Simulation summary

Calculations on Mg2ZnO3 (Cmc21) with MACE-MPA-0 (machine-learned potential) yield an energy of mixing from ZnO and MgO in the P63mc structure of -9.195 meV/atom. With SevenNet-l3i5 (machine-learned potential), we obtain for ordered Mg0.5Zn0.5O (Cm) an energy of mixing from ZnO and MgO in the P63mc structure of -7.351 meV/atom.